DFT results

Föppl-structure lithium peroxide, free carriers (electrons); PBEsol on HSE06 bands; conductivity effective mass along a at room temperature 2.6 m_e; transport effective mass in the c direction at room temperature 0.38 m_e